| compound | symmetry | theory | result |
|---|---|---|---|
| Li₂InIO₆ | R3, #146 | r2SCAN shifted to the HSE06 gap | RI at 589 nm (polarization ⊥ c) 1.95; n (E ∥ c, λ = 589 nm) 1.96 |
| Zr₃NiIr₂Al₃ | P6̄2m, #189 | r²SCAN | heat of formation -0.91 eV/atom |
| (NH₄)₂NaFeF₆ | Fm3̄m, #225 | r2SCAN+U | m*_DOS (electrons) 32 m_0; N_c at 300 K 4.6e+21 per cm³; energy of the next same-spin conduction band above the lowest conduction band 0.00 eV; valence-band hole effective mass 11 m_0; hole DOS effective mass 10 m_0; effective density of states at the valence band edge at 300 K 8.3e+20 per cm³ |
| Tl₂CdZnBr₆ | P1, #1 | r2SCAN+rVV10 | distance to the convex hull 58 meV per atom; atomization energy per atom 2.62 eV/atom; volumetric mass density 5.58 g/cm3; heat of formation with spin-orbit effects included -0.922 eV/atom |